Computed values

We ran r2SCAN on interfacial Al occupying Ga or In lattice sites in the In₀.₅Ga₀.₅As/InP(001) heterostructure (sheet concentration of 1.43×10¹⁴ atoms/cm²) and found that its segregation energy from bulk InP is -0.03 eV, its segregation energy from bulk In₀.₅Ga₀.₅As is -0.16 eV, its energy change on moving the impurity from the interior of InP to the interior of In₀.₅Ga₀.₅As is 0.14 eV and its band offset shift (In₀.₅Ga₀.₅As − InP) is 0.01 eV. We ran r²SCAN+rVV10 on Pb(111) deposited on RbLuO₂(0001) and found that its shortest nearest-neighbor distance across the interface is 4.09 Å and its interfacial dipole is 2.45 eV. When cubic CdS(100) on top of Sr₃Sn₂O₇(100) is calculated with r²SCAN+rVV10 with HSE06 band edges, the band offset VBM(CdS) − VBM(Sr₃Sn₂O₇) is 0.87 eV and the band offset CBM(CdS) − CBM(Sr₃Sn₂O₇) is -1.15 eV. We ran r²SCAN+rVV10 with HSE06 band edges on Fd-3m YPt2(100) on I41/a BaWO4(001) (remark: this method failed a lab check: a barrier's change between two metals on one substrate) and found that its ΦBn is 1.66 eV and its ΦBp is 4.55 eV.